First-principles data

| Formula | Case | Theory | Remark | O 1s BE (vs. E_vac of the adsorbate-free surface, one-point calibration to experiment) [eV] | O 1s CLS relative to the substrate component [eV] | Initial-state contribution to the substrate-referenced oxygen 1s binding-energy shift [eV] | O 1s XPS shift due to final-state effects, measured from the substrate's own peak [eV] |
|---|---|---|---|---|---|---|---|
| HfO₂(1̄11) (monoclinic, hydroxylated, 2.3 terminal OH nm⁻² + 2.3 bridging OH nm⁻²) | O atom (bonded to C, and to Hf of the surface; one of 2 alike) of intact adsorbed Cr(CO)6, coverage 0.76 per nm² | r2SCAN ΔSCF on r2SCAN+rVV10 geometries | its lab check passed, but had no case like this; a bond of the surface opens | 538.20 | 2.99 | 2.48 | 0.51 |